r²SCAN predicts that a neutral V(O) center in monoclinic ZrSnO4 [P2/c] (O-rich) has a defect formation enthalpy ΔH_f of 4.62 eV. r²SCAN+rVV10 gives a neutral V(Ge) center in hexagonal Ge2Sb2Te5 [P-3m1] (Ge-rich) a defect formation enthalpy ΔH_f of 0.50 eV. r²SCAN gives a neutral V(In) center in Heusler ScAu2In (In-rich) a defect formation enthalpy ΔH_f of 1.28 eV. r²SCANh gives a neutral V(Mn) center in monoclinic Mn5O8 [C2/m] (Mn-rich) a defect formation enthalpy ΔH_f of 5.43 eV. r²SCAN gives a neutral V(Cu) center in orthorhombic K2CuNbSe4 [Fddd] (Cu-rich) a defect formation enthalpy ΔH_f of 1.58 eV. r²SCAN+rVV10 predicts that a neutral V(Zn) center in monoclinic ordered Cd0.5Zn0.5Te0.75Se0.25 [C2] (Zn-rich) has a defect formation enthalpy ΔH_f of 2.76 eV. r²SCAN gives a neutral V(O) center in orthorhombic LiNiAsO4 [Pnma] (O-rich) a defect formation enthalpy ΔH_f of 2.56 eV. r²SCAN+rVV10 gives a neutral V(O) center in rhombohedral BiAlO3 [R3c] (O-rich) a defect formation enthalpy ΔH_f of 5.37 eV. r²SCAN+rVV10 gives a neutral V(La) center in tetragonal LaPdSb2 [P4/nmm] (La-rich) a defect formation enthalpy ΔH_f of 4.62 eV. r²SCAN+rVV10 gives a neutral V(Bi) center in monoclinic BiSb3S6 [P2_1/m] (Bi-rich) a defect formation enthalpy ΔH_f of 2.75 eV. r²SCAN predicts that a neutral V(Zn) center in tetragonal ordered AuCd0.5Zn0.5 [P4/mmm] (Zn-rich) has a defect formation enthalpy ΔH_f of 0.54 eV. r²SCAN predicts that a neutral V(Sn) center in monoclinic LiSnTe2 [C2/c] (Sn-rich) has a defect formation enthalpy ΔH_f of 1.27 eV. r²SCAN predicts that a neutral V(C) center in rhombohedral Zr3NbC4 [R-3m] (C-rich) has a defect formation enthalpy ΔH_f of 0.52 eV. r²SCAN predicts that a neutral V(Si) center in hexagonal Nb2SiC [P6_3/mmc] (Si-rich) has a defect formation enthalpy ΔH_f of 1.70 eV. r²SCAN+rVV10 predicts that a neutral V(Ba) center in cubic Ba2AuBi [Fm-3m] (Ba-rich) has a defect formation enthalpy ΔH_f of 3.48 eV. r²SCAN+rVV10 gives a neutral Se vacancy in Rh3InSnSe2 [R-3m] (Se-rich) a defect formation enthalpy ΔH_f of 2.75 eV.